DFT results

Calculations on VAsO4 (P21/c) with a test of r2SCAN+U's magnetic order (no splitting calculated) yield a mean altermagnetic splitting in HSE06 of 0.000 eV.
Calculations on FeVO3 (R3c) with DFT-HSE06 yield a mean altermagnetic splitting in HSE06 of 0.046 eV.
Calculations on Co2Fe6VO8(PO4)3 (C2) with DFT-HSE06 yield a mean altermagnetic splitting in HSE06 of 0.249 eV.
Calculations on Y8MnFe4Sc2GaO24 (I41) with a test of r2SCAN's magnetic order (no splitting calculated) (remark: not an altermagnet) yield a mean altermagnetic splitting in HSE06 of 0.000 eV.